Compound	Space group	Theory	Remark	Mixing energy relative to MgZnGe2O6 and MgZnSi2O6 in the R3 structure [meV atom⁻¹]
MgZnSiGeO6	R3	DFT (r2SCAN)	doubtful: it includes the strain energy of another functional's geometry	6.209